Simulation summary

Ge5C2F2 [P-3m1, trigonal] was studied in r²SCAN+rVV10, where its heat of formation equals -0.63 eV atom⁻¹.